We ran r2SCAN+rVV10 shifted to the HSE06 gap on CsInPu2Cl8 (P2/m) and found that its direct optical absorption onset E_onset at 1 μm⁻¹ is 3.89 eV, its calculated absorption onset energy minus bandgap is 0.47 eV, its direct optical absorption onset E_onset at 10 μm⁻¹ is 4.97 eV, its α_direct at λ = 589 nm is 0.00 per μm and its η_max of an ideal 0.5 μm thick solar cell (direct transitions only) is 0.2 %. We ran r2SCAN+U shifted to the HSE06 gap on F6FeLi (P4_2nm) and found that its direct optical absorption onset E_onset at 1 μm⁻¹ is 4.04 eV, its calculated absorption onset energy minus bandgap is 0.36 eV, its direct optical absorption onset E_onset at 10 μm⁻¹ is 4.22 eV, its α_direct at λ = 589 nm is 0.00 per μm and its η_max of an ideal 0.5 μm thick solar cell (direct transitions only) is 0.0 %. We ran r2SCAN shifted to the HSE06 gap on LiNa3O6Tc2 (C2/m) and found that its direct optical absorption onset E_onset at 1 μm⁻¹ is 3.60 eV, its calculated absorption onset energy minus bandgap is 0.09 eV, its direct optical absorption onset E_onset at 10 μm⁻¹ is 3.66 eV, its α_direct at λ = 589 nm is 0.00 per μm and its η_max of an ideal 0.5 μm thick solar cell (direct transitions only) is 0.9 %. We ran r2SCAN+rVV10 shifted to the HSE06 gap on Cl6K3Pm (P2_1/c) (remark: 4f levels left out) and found that its direct optical absorption onset E_onset at 1 μm⁻¹ is 6.71 eV, its calculated absorption onset energy minus bandgap is 0.01 eV, its direct optical absorption onset E_onset at 10 μm⁻¹ is 6.80 eV, its α_direct at λ = 589 nm is 0.00 per μm and its η_max of an ideal 0.5 μm thick solar cell (direct transitions only) is 0.0 %. We ran r2SCAN shifted to the HSE06 gap on wurtzite BrLi and found that its direct optical absorption onset E_onset at 1 μm⁻¹ is 6.20 eV, its calculated absorption onset energy minus bandgap is 0.04 eV, its direct optical absorption onset E_onset at 10 μm⁻¹ is 6.81 eV, its α_direct at λ = 589 nm is 0.00 per μm and its η_max of an ideal 0.5 μm thick solar cell (direct transitions only) is 0.0 %. When AlCl6Co (C2) is calculated with r2SCAN+U+rVV10 shifted to the HSE06 gap, the direct optical absorption onset E_onset at 1 μm⁻¹ is 3.57 eV, the calculated absorption onset energy minus bandgap is 0.16 eV, the direct optical absorption onset E_onset at 10 μm⁻¹ is 3.68 eV, the α_direct at λ = 589 nm is 0.00 per μm and the η_max of an ideal 0.5 μm thick solar cell (direct transitions only) is 1.0 %. When SrVF5 (P21/c) is calculated with r2SCAN+U shifted to the HSE06 gap, the direct optical absorption onset E_onset at 1 μm⁻¹ is 3.59 eV, the calculated absorption onset energy minus bandgap is 0.00 eV, the direct optical absorption onset E_onset at 10 μm⁻¹ is 3.62 eV, the α_direct at λ = 589 nm is 0.00 per μm and the η_max of an ideal 0.5 μm thick solar cell (direct transitions only) is 0.6 %. When C10H14Cl2N2O2Pd (P-1) is calculated with r2SCAN+rVV10 shifted to the HSE06 gap, the direct optical absorption onset E_onset at 1 μm⁻¹ is 4.70 eV, the calculated absorption onset energy minus bandgap is 0.71 eV, the direct optical absorption onset E_onset at 10 μm⁻¹ is 5.02 eV, the α_direct at λ = 589 nm is 0.00 per μm and the η_max of an ideal 0.5 μm thick solar cell (direct transitions only) is 0.0 %. We ran r2SCAN+rVV10 shifted to the HSE06 gap on P2PmS7Tl2 (C2/m) (remark: 4f levels left out) and found that its direct optical absorption onset E_onset at 1 μm⁻¹ is 3.42 eV, its calculated absorption onset energy minus bandgap is 0.40 eV, its direct optical absorption onset E_onset at 10 μm⁻¹ is 4.02 eV, its α_direct at λ = 589 nm is 0.00 per μm and its η_max of an ideal 0.5 μm thick solar cell (direct transitions only) is 2.1 %. When F6Fr3La (C2/m) is calculated with r2SCAN shifted to the HSE06 gap, the direct optical absorption onset E_onset at 1 μm⁻¹ is 7.67 eV, the calculated absorption onset energy minus bandgap is 0.61 eV, the direct optical absorption onset E_onset at 10 μm⁻¹ is 8.80 eV, the α_direct at λ = 589 nm is 0.00 per μm and the η_max of an ideal 0.5 μm thick solar cell (direct transitions only) is 0.0 %. We ran r2SCAN+rVV10 shifted to the HSE06 gap on F2HgIRb (P2_1/m) and found that its direct optical absorption onset E_onset at 1 μm⁻¹ is 3.40 eV, its calculated absorption onset energy minus bandgap is 0.06 eV, its direct optical absorption onset E_onset at 10 μm⁻¹ is 4.23 eV, its α_direct at λ = 589 nm is 0.00 per μm and its η_max of an ideal 0.5 μm thick solar cell (direct transitions only) is 1.6 %. We ran r2SCAN shifted to the HSE06 gap on Ba2Zn2B6O13 (P-1) and found that its direct optical absorption onset E_onset at 1 μm⁻¹ is 6.43 eV, its calculated absorption onset energy minus bandgap is 0.45 eV, its direct optical absorption onset E_onset at 10 μm⁻¹ is 7.57 eV, its α_direct at λ = 589 nm is 0.00 per μm and its η_max of an ideal 0.5 μm thick solar cell (direct transitions only) is 0.0 %. When NaGdSiS4 (P21) is calculated with r2SCAN shifted to the HSE06 gap, the direct optical absorption onset E_onset at 1 μm⁻¹ is 3.87 eV, the calculated absorption onset energy minus bandgap is 0.14 eV, the direct optical absorption onset E_onset at 10 μm⁻¹ is 4.47 eV, the α_direct at λ = 589 nm is 0.00 per μm and the η_max of an ideal 0.5 μm thick solar cell (direct transitions only) is 0.1 %. We ran r2SCAN+U shifted to the HSE06 gap on MgMn2Na2O6 (R-3) and found that its direct optical absorption onset E_onset at 1 μm⁻¹ is 4.04 eV, its calculated absorption onset energy minus bandgap is 0.19 eV, its direct optical absorption onset E_onset at 10 μm⁻¹ is 4.06 eV, its α_direct at λ = 589 nm is 0.00 per μm and its η_max of an ideal 0.5 μm thick solar cell (direct transitions only) is 0.0 %. When C7H4FeN3O2S2 (P-1) is calculated with r2SCAN+rVV10 shifted to the HSE06 gap, the direct optical absorption onset E_onset at 1 μm⁻¹ is 3.29 eV, the calculated absorption onset energy minus bandgap is 0.03 eV, the direct optical absorption onset E_onset at 10 μm⁻¹ is 3.30 eV, the α_direct at λ = 589 nm is 0.00 per μm and the η_max of an ideal 0.5 μm thick solar cell (direct transitions only) is 2.0 %. We ran r2SCAN+rVV10 shifted to the HSE06 gap on Cl6MgU (C2/m) and found that its direct optical absorption onset E_onset at 1 μm⁻¹ is 3.29 eV, its calculated absorption onset energy minus bandgap is 0.13 eV, its direct optical absorption onset E_onset at 10 μm⁻¹ is 5.41 eV, its α_direct at λ = 589 nm is 0.00 per μm and its η_max of an ideal 0.5 μm thick solar cell (direct transitions only) is 1.1 %. When C5H5BrCuIN2 (P21/c) is calculated with r2SCAN+rVV10 shifted to the HSE06 gap, the direct optical absorption onset E_onset at 1 μm⁻¹ is 3.27 eV, the calculated absorption onset energy minus bandgap is 0.40 eV, the direct optical absorption onset E_onset at 10 μm⁻¹ is 4.08 eV, the α_direct at λ = 589 nm is 0.00 per μm and the η_max of an ideal 0.5 μm thick solar cell (direct transitions only) is 3.5 %. When Cs2Cu3PdF12 (R-3m) is calculated with r2SCAN shifted to the HSE06 gap, the direct optical absorption onset E_onset at 1 μm⁻¹ is 3.01 eV, the calculated absorption onset energy minus bandgap is 0.02 eV, the direct optical absorption onset E_onset at 10 μm⁻¹ is 3.10 eV, the α_direct at λ = 589 nm is 0.00 per μm and the η_max of an ideal 0.5 μm thick solar cell (direct transitions only) is 4.5 %. When Br2PoSr2 (P-3m1) is calculated with r2SCAN+rVV10 shifted to the HSE06 gap, the direct optical absorption onset E_onset at 1 μm⁻¹ is 3.34 eV, the calculated absorption onset energy minus bandgap is 0.05 eV, the direct optical absorption onset E_onset at 10 μm⁻¹ is 3.87 eV, the α_direct at λ = 589 nm is 0.00 per μm and the η_max of an ideal 0.5 μm thick solar cell (direct transitions only) is 1.9 %. We ran r2SCAN+rVV10 shifted to the HSE06 gap on Bi2O4Sr (R-3m) and found that its direct optical absorption onset E_onset at 1 μm⁻¹ is 3.63 eV, its calculated absorption onset energy minus bandgap is 0.44 eV, its direct optical absorption onset E_onset at 10 μm⁻¹ is 3.66 eV, its α_direct at λ = 589 nm is 0.00 per μm and its η_max of an ideal 0.5 μm thick solar cell (direct transitions only) is 0.7 %. When Ag(C6H6N4)(PF6) (P-1) is calculated with r2SCAN+rVV10 shifted to the HSE06 gap, the direct optical absorption onset E_onset at 1 μm⁻¹ is 4.79 eV, the calculated absorption onset energy minus bandgap is 0.19 eV, the direct optical absorption onset E_onset at 10 μm⁻¹ is 5.15 eV, the α_direct at λ = 589 nm is 0.00 per μm and the η_max of an ideal 0.5 μm thick solar cell (direct transitions only) is 0.0 %. When K6SnBr8 (R-3) is calculated with r2SCAN+rVV10 shifted to the HSE06 gap, the direct optical absorption onset E_onset at 1 μm⁻¹ is 4.32 eV, the calculated absorption onset energy minus bandgap is 0.08 eV, the direct optical absorption onset E_onset at 10 μm⁻¹ is 4.33 eV, the α_direct at λ = 589 nm is 0.00 per μm and the η_max of an ideal 0.5 μm thick solar cell (direct transitions only) is 0.0 %. When C2Cs2O4 (P2_1/c) is calculated with r2SCAN shifted to the HSE06 gap, the direct optical absorption onset E_onset at 1 μm⁻¹ is 5.99 eV, the calculated absorption onset energy minus bandgap is 0.07 eV, the direct optical absorption onset E_onset at 10 μm⁻¹ is 7.06 eV, the α_direct at λ = 589 nm is 0.00 per μm and the η_max of an ideal 0.5 μm thick solar cell (direct transitions only) is 0.0 %. When C5H16Cl2O9P2Zn (P-1) is calculated with r2SCAN+rVV10 shifted to the HSE06 gap, the direct optical absorption onset E_onset at 1 μm⁻¹ is 6.54 eV, the calculated absorption onset energy minus bandgap is 0.29 eV, the direct optical absorption onset E_onset at 10 μm⁻¹ is 7.24 eV, the α_direct at λ = 589 nm is 0.00 per μm and the η_max of an ideal 0.5 μm thick solar cell (direct transitions only) is 0.0 %. We ran r2SCAN+U+rVV10 shifted to the HSE06 gap on AsBr6NiRb (P312) and found that its direct optical absorption onset E_onset at 1 μm⁻¹ is 3.89 eV, its calculated absorption onset energy minus bandgap is 0.57 eV, its direct optical absorption onset E_onset at 10 μm⁻¹ is 4.05 eV, its α_direct at λ = 589 nm is 0.00 per μm and its η_max of an ideal 0.5 μm thick solar cell (direct transitions only) is 0.5 %. When GaMn2O4 (P4_122) is calculated with r2SCAN+U shifted to the HSE06 gap, the direct optical absorption onset E_onset at 1 μm⁻¹ is 2.88 eV, the calculated absorption onset energy minus bandgap is 0.05 eV, the direct optical absorption onset E_onset at 10 μm⁻¹ is 3.58 eV, the α_direct at λ = 589 nm is 0.00 per μm and the η_max of an ideal 0.5 μm thick solar cell (direct transitions only) is 5.9 %. We ran r2SCAN+rVV10 shifted to the HSE06 gap on ZnSeO3·H2O (P2_1/c) and found that its direct optical absorption onset E_onset at 1 μm⁻¹ is 5.96 eV, its calculated absorption onset energy minus bandgap is 0.06 eV, its direct optical absorption onset E_onset at 10 μm⁻¹ is 6.16 eV, its α_direct at λ = 589 nm is 0.00 per μm and its η_max of an ideal 0.5 μm thick solar cell (direct transitions only) is 0.0 %. When C12H8Br2CuN2O5 (P-1) is calculated with r2SCAN+rVV10 shifted to the HSE06 gap, the direct optical absorption onset E_onset at 1 μm⁻¹ is 3.86 eV, the calculated absorption onset energy minus bandgap is 0.02 eV, the direct optical absorption onset E_onset at 10 μm⁻¹ is 5.47 eV, the α_direct at λ = 589 nm is 0.00 per μm and the η_max of an ideal 0.5 μm thick solar cell (direct transitions only) is 0.1 %. We ran r2SCAN shifted to the HSE06 gap on Al7FO16Sr6 (I-42d) and found that its direct optical absorption onset E_onset at 1 μm⁻¹ is 5.61 eV, its calculated absorption onset energy minus bandgap is 0.35 eV, its direct optical absorption onset E_onset at 10 μm⁻¹ is 6.47 eV, its α_direct at λ = 589 nm is 0.00 per μm and its η_max of an ideal 0.5 μm thick solar cell (direct transitions only) is 0.0 %. When AgBiGe2O6 (C2/c) is calculated with r2SCAN shifted to the HSE06 gap + SOC, the direct optical absorption onset E_onset at 1 μm⁻¹ is 3.64 eV, the calculated absorption onset energy minus bandgap is 0.17 eV, the direct optical absorption onset E_onset at 10 μm⁻¹ is 4.07 eV, the α_direct at λ = 589 nm is 0.00 per μm and the η_max of an ideal 0.5 μm thick solar cell (direct transitions only) is 0.7 %. We ran r2SCAN shifted to the HSE06 gap + SOC on F7PaRb2 (C2/c) and found that its direct optical absorption onset E_onset at 1 μm⁻¹ is 6.06 eV, its calculated absorption onset energy minus bandgap is 0.00 eV, its direct optical absorption onset E_onset at 10 μm⁻¹ is 6.37 eV, its α_direct at λ = 589 nm is 0.00 per μm and its η_max of an ideal 0.5 μm thick solar cell (direct transitions only) is 0.0 %. We ran r2SCAN+rVV10 shifted to the HSE06 gap on CsRb2Bi2Cl9 (P-3m1) and found that its direct optical absorption onset E_onset at 1 μm⁻¹ is 3.85 eV, its calculated absorption onset energy minus bandgap is 0.04 eV, its direct optical absorption onset E_onset at 10 μm⁻¹ is 4.14 eV, its α_direct at λ = 589 nm is 0.00 per μm and its η_max of an ideal 0.5 μm thick solar cell (direct transitions only) is 0.2 %.